DFT results

- K2Pu2VS6 [C2/m]: r²SCAN+rVV10 potassium electric field gradient (V$_{zz}$) -2.00 ×10²¹ V/m², K quadrupolar asymmetry parameter η$_Q$ 0.13, K quadrupolar coupling constant C$_Q$ (absolute value) 2.92 MHz, K NQR frequency ν$_{NQR}$ (highest line) 1.47 MHz, vanadium electric field gradient (V$_{zz}$) 1.93 ×10²¹ V/m², V quadrupolar asymmetry parameter η$_Q$ 0.68
- PbInO(AsO$_4$) [C2/c]: HSE06 calculated minimum direct band gap 4.78 eV, calculated band gap in the presence of spin-orbit coupling 4.55 eV, calculated minimum direct band gap with spin-orbit coupling 4.62 eV
- thulium indium tin chloride (TmInSnCl$_6$) [P312]: r²SCAN+rVV10 energy separation between the two highest valence bands 0.89 eV
- MgCrIn$_5$ intermetallic [P4/mmm]: r2SCAN (ρλ)_max (worst transport axis) 15.7 ×10⁻¹⁶ Ω m², spin polarisation of the current 3 %
- Hf$_3$Pt$_2$Al$_4$ intermetallic [C2/m]: r2SCAN hafnium 5d occupation number per atom 3.1, hafnium 5d band centre (filled states only, Fermi level at zero) -2.60 eV, platinum 5d occupation number per atom 8.9, platinum 5d band centre (filled states only, Fermi level at zero) -4.31 eV, aluminum 3p occupation number per atom 2.3, aluminum 3p band centre (filled states only, Fermi level at zero) -3.51 eV
- calcium nickel gallium silicide (Ca$_2$Ni$_4$GaSi$_3$) [P$\bar{4}$m2]: r2SCAN Ca 3d contribution to N(E$_F$) in states per eV per Ca atom 0.43, Ni 3d contribution to N(E$_F$) in states per eV per Ni atom 0.59, Ga 4s contribution to N(E$_F$) in states per eV per Ga atom 0.044, Ga 4p contribution to N(E$_F$) in states per eV per Ga atom 0.47, Si 3p contribution to N(E$_F$) in states per eV per Si atom 0.48
- Ga$_3$AsTeSe$_2$ [Cm]: r²SCAN+rVV10 arsenic electric field gradient (V$_{zz}$) 3.36 ×10²¹ V/m², As quadrupolar asymmetry parameter η$_Q$ 0.25, As quadrupolar coupling constant C$_Q$ (absolute value) 25.3 MHz, As NQR frequency ν$_{NQR}$ (highest line) 12.8 MHz, tellurium electric field gradient (V$_{zz}$) -20.4 ×10²¹ V/m², Te quadrupolar asymmetry parameter η$_Q$ 0.54
- CuAg$_4$Au$_4$ intermetallic [I4/mmm]: r2SCAN reflectivity for light of wavelength 450 nm 46 %, reflectivity for light of wavelength 550 nm 76 %, reflectivity for light of wavelength 633 nm 91 %, reflectivity for light of wavelength 650 nm 92 %
- Mg$_2$In$_4$Ga intermetallic [P1]: r2SCAN density of states at the Fermi energy 0.37 per eV per atom
- TlIn$_2$IO$_8$ [Cmmm]: r2SCAN density of states effective mass for electrons 0.19 m_e, effective density of states in the conduction band at 300 K 2.1e+18 per cm³, gap to the next-higher conduction band 3.42 eV, m$_h$* 1.5 m_e, effective hole mass for density of states calculations 4.3 m_e, effective density of states at the valence band edge at 300 K 2.2e+20 per cm³
- Rb$_5$Cl$_2$F$_3$ [C2/m]: r²SCAN+rVV10 effective mass of electrons 0.47 m_e
- WH2Br6 [C2/c]: r²SCAN+U+rVV10 density of states effective mass for electrons 8.5 m_e, effective density of states in the conduction band at 300 K 6.2e+20 per cm³, energy separation to the next conduction band of the same spin 0.03 eV, m$_h$* 3.3 m_e, effective hole mass for density of states calculations 5.3 m_e, effective density of states at the valence band edge at 300 K 3e+20 per cm³
- CaNi$_2$Al$_4$ intermetallic [Pnma]: r2SCAN calcium electric field gradient (V$_{zz}$) 1.90 ×10²¹ V/m², Ca quadrupolar asymmetry parameter η$_Q$ 0.62, Ca quadrupolar coupling constant C$_Q$ (absolute value) 1.87 MHz, Ca NQR frequency ν$_{NQR}$ (highest line) 0.385 MHz
- yttrium zinc fluoride (YZnF$_6$) [Fm$\bar{3}$m]: r2SCAN L* (CIELAB colour) 14, a* value 3, b* (CIELAB color) -29, colour coordinate C* (CIELAB) 29
- Sr2RhO4 [I4/mmm]: r2SCAN mean-field ordering temperature 640 K, T$_{CW}$ 640 K, magnon band width 709 meV
- cesium sodium lanthanum chloride (Cs$_2$NaLaCl$_6$) [C2/m]: r²SCAN+rVV10 shifted to the HSE06 gap zero-frequency electronic refractive index 1.65, electronic dielectric constant 2.73, index of refraction at 589 nm 1.67, Δn(λ → ∞) 0.005, birefringence value (Δn) at λ = 589 nm 0.005, V-number 46
- Ni$_4$Ga$_3$Al intermetallic [R3]: r2SCAN imaginary part of the dielectric constant due to interband transitions at 3 eV 14, imaginary part of the dielectric constant due to interband transitions at 5 eV 11
- WRu$_2$Ir intermetallic [Cmcm]: r2SCAN imaginary part of the dielectric constant due to interband transitions at 0.5 eV 104, imaginary part of the dielectric constant due to interband transitions at 0.75 eV 49, imaginary part of the dielectric constant due to interband transitions at 1 eV 33, imaginary part of the dielectric constant due to interband transitions at 1.25 eV 35, imaginary part of the dielectric constant due to interband transitions at 1.5 eV 39, imaginary part of the dielectric constant due to interband transitions at 2 eV 37
- Fe2Co5 [P-1]: r2SCAN (remark: metallic, and in good metals electrons carry most of the heat) Pugh's ratio B/G 1.85, compressional wave velocity 6.33 km s⁻¹, transverse sound velocity 3.55 km s⁻¹, average elastic wave velocity v$_m$ 3.95 km s⁻¹, characteristic Debye temperature Θ 525 K, minimum phonon thermal conductivity 1.5 W m-1 K-1
- Ca$_4$PtZn intermetallic [C2/c]: r2SCAN density of states at the Fermi energy 0.64 per eV per atom
- LiFeV(PO$_4$)$_2$(OH)$_2$ [P1]: r²SCAN+U cell volume per atom 10.3 Å3/atom
- lanthanum nickel platinum boride (LaNi$_2$PtB) [Imma]: r2SCAN lanthanum 5d occupation number per atom 2.1, lanthanum 5d band centre (filled states only, Fermi level at zero) -2.77 eV, lanthanum 4f occupation number per atom 0.2, lanthanum 4f band centre (filled states only, Fermi level at zero) -2.16 eV, nickel 3d occupation number per atom 8.8, nickel 3d band centre (filled states only, Fermi level at zero) -2.04 eV
- MoRhIr$_4$ intermetallic [Cmmm]: r2SCAN Mo 4d contribution to N(E$_F$) in states per eV per Mo atom 0.61, Rh 4d contribution to N(E$_F$) in states per eV per Rh atom 0.50, Ir 5d contribution to N(E$_F$) in states per eV per Ir atom 0.62
- rubidium calcium indium chloride (RbCaInCl$_4$) [I4mm]: r²SCAN+rVV10 cell volume per atom 31.9 Å3/atom
- lithium nickel americium fluoride (LiNiAmF$_6$) [P$\bar{3}$1c]: r²SCAN+U E$_{hull}$ 58 meV/atom, density ρ 6.07 g cm⁻³, ΔH$_f$ (incl. SOC) -3.227 eV atom⁻¹
- sodium manganese hafnium selenide (Na$_2$MnHf$_2$Se$_6$) [C2/m]: r²SCAN+rVV10 sodium electric field gradient (V$_{zz}$) -0.21 ×10²¹ V/m², Na quadrupolar asymmetry parameter η$_Q$ 0.32, Na quadrupolar coupling constant C$_Q$ (absolute value) 0.533 MHz, Na NQR frequency ν$_{NQR}$ (highest line) 0.271 MHz, manganese electric field gradient (V$_{zz}$) -0.76 ×10²¹ V/m², Mn quadrupolar asymmetry parameter η$_Q$ 0.23
- La$_2$Si$_2$O$_7$ [C2/m]: r2SCAN calculated direct-gap volume deformation potential a$_V$ -3.74 eV, bulk modulus −V(∂P/∂V) 113 GPa
- Y3AuSe2 [Immm]: r²SCAN+rVV10 selenium electric field gradient (V$_{zz}$) -0.36 ×10²¹ V/m², Se quadrupolar asymmetry parameter η$_Q$ 0.86
- La$_4$Bi$_2$PS [Imma]: r²SCAN+rVV10 reflectivity for light of wavelength 450 nm 36 %, reflectivity for light of wavelength 550 nm 33 %, reflectivity for light of wavelength 633 nm 31 %, reflectivity for light of wavelength 650 nm 31 %
- Mg$_2$ScPN$_4$ [Pmn2$_1$]: r2SCAN hydrostatic pressure coefficient of the energy gap 13.7 meV/GPa, calculated change in band gap per unit volumetric strain -2.09 eV, calculated direct-gap volume deformation potential a$_V$ -2.16 eV, bulk modulus −V(∂P/∂V) 152 GPa
- rubidium gold hydride (RbAuH$_4$) [C2/c]: r2SCAN enthalpy of formation -0.17 eV atom⁻¹
- cesium potassium mercury fluoride (Cs$_3$K$_3$HgF$_8$) [R$\bar{3}$m]: r2SCAN ab-plane effective electron mass 0.93 m_e, electron effective mass along [001] 0.88 m_e